tetragonal Pb2ZrTiO6 (space group P4/mmm, No. 123) by PBE → lattice parameter a 4.101 Å, lattice constant c 8.115 Å, ρ_calc 7.903 g/cm^3, average distance from each atom to its closest neighbor 2.163 Å, minimum first-shell distance around Pb 2.804 Å, first-shell Pb bond distance (max.) 2.967 Å
rhombohedral Pb3Si3N8 (space group R3, No. 146) by PET-MAD-S 1.6 (machine-learned potential) → E_form 0.14 eV atom⁻¹